Simulation summary

BiSb5Se3Te6, nanosheet, uniaxial ε = +0.75% along the shortest lattice translation | GGA-PBEsol | electron affinity 4.5 eV
PbO, nanosheet | r²SCAN | electron affinity 1.8 eV
ordered WSe1.5Te0.5, nanosheet | GGA-PBEsol (remark: doubtful) | electron affinity 3.4 eV
ordered Bi2Se1.5Te1.5, nanosheet | HSE | electron affinity 4.7 eV
Sb2Te3, nanosheet, +1% equibiaxial in-plane strain | r²SCAN | electron affinity 4.2 eV
GeSe, nanosheet, in the unit cell of GeTe | HSEsol | electron affinity 4.5 eV
GeBiInTe4, nanosheet | PW91 (remark: doubtful) | electron affinity 5.0 eV
MoSSe, nanosheet, -1% equibiaxial in-plane strain | GGA-PBE (remark: doubtful) | electron affinity 4.3 eV
SnSe2, sheet, +3% biaxial strain in its plane | GGA-PBE | electron affinity 5.4 eV
ordered In0.5Ga0.5Te, nanosheet | rev-vdW-DF2 | electron affinity 4.1 eV
Al3GaIn2S9, nanosheet | HSEsol (remark: doubtful) | electron affinity 5.3 eV
HfSn3S7Se, sheet | AM05 | electron affinity 5.8 eV
SnSSe, sheet | HSE06@PBE (remark: doubtful) | electron affinity 5.2 eV
ordered SnS1.5Se0.5, nanosheet | rSCAN (remark: doubtful) | electron affinity 5.2 eV
ordered SnS0.5Se0.5, nanosheet, in the unit cell of Ge2SSe | PBE0@PBE (remark: doubtful) | electron affinity 2.7 eV
SnPbCl4, nanosheet | HSE06@PBE | electron affinity 4.1 eV
WMo3O12, sheet, -1% biaxial strain in its plane | LDA (remark: doubtful) | electron affinity 7.5 eV
ordered In0.75Ga0.25Te, nanosheet | HSE06@PBE | electron affinity 3.9 eV
WMoS3Se, nanosheet | r²SCAN (remark: doubtful) | electron affinity 4.2 eV
ordered Hf0.8Zr0.2S2, nanosheet, uniaxial strain ε_yy = +3%, y in-plane and ⊥ shortest lattice vector | GGA-PBE | electron affinity 5.2 eV
BiSbTe3, nanosheet, +3.2% equibiaxial in-plane strain | r2SCAN+rVV10 | electron affinity 4.7 eV
TeMoO6, nanosheet, in the unit cell of WMoO6 | GGA-PBEsol (remark: doubtful) | electron affinity 8.0 eV
ordered AlSe0.5S0.5, nanosheet | WC (remark: doubtful) | electron affinity 4.0 eV
WMoS2Te2, sheet | GGA-PBEsol | electron affinity 3.7 eV